First-principles data

crystal	space group	case	theory	remark	log10 of the vacancy-to-host-atom ratio at which half of the phosphorus is trapped at 100 °C	log10 of the vacancy-to-host-atom ratio at which half of the phosphorus is trapped at 400 °C	log10 of the vacancy-to-host-atom ratio at which half of the phosphorus is trapped at 800 °C
Ti₂AlC	P6₃/mmc, #194	P at a vacancy trap on the Ti sublattice	PBEsol on rescaled r2SCAN geometries	not checked against measurements; the lone vacancy reconstructs, with one Al atom moved from its own site to a site of Ti	-40.4	-22.9	-14.8
TiAlN₂	I4₁/amd, #141	P at a vacancy trap on the N sublattice	r2SCAN+rVV10 on rescaled r2SCAN geometries	not checked against measurements; the small cell strains the interstitial, raising its energy	-87.0	-48.1	-30.1